Ca2MnN3 (P-1) was studied in BEEF-vdW, where its net magnetic moment μ equals 0.1 μB/atom.
A sheet of MnSnS4 (P2/m) (1 layer) was studied in DFT (LDA), where its net magnetic moment μ equals 0.5 μB/atom.
Within DFT-PBEsol, La2ZnVO6 (R-3) is found to have a net magnetic moment μ of 0.1 μB/atom.
MnNiZn4Cd2 (P4/mmm) was studied in DFT-r2SCAN, where its net magnetic moment μ equals 0.4 μB/atom.
Within DFT-HSE06, the (110) face of MnFe2PtNi2 (P4mm) (thickness t = 3.7 Å) (remark: not the ground state; doubtful: the cells may be in different spin or electronic states, so their differences needn't come from the stated change) is found to have a net magnetic moment μ of 2.1 μB/atom.
The (001) surface of Cs2IrOCl5 (Cmcm) (17.3 Å film) was studied in DFT-HSE06, where its net magnetic moment μ equals 0.2 μB/atom.
The (11-20) face of CsTbS2 (R-3m) (thickness t = 4.1 Å) was studied in DFT-PBEsol, where its net magnetic moment μ equals 1.5 μB/atom.
The (110) face of Rb2Co2NiS4 (Fmmm) (thickness t = 9.8 Å) was studied in HSE12s, where its net magnetic moment μ equals 0.3 μB/atom.